DFT results

With AM05, we obtain for AuGaSeTe [R3m] (under biaxial strain of +1% in the (0001) plane) a cell volume per atom of 28.6 Å^3/atom.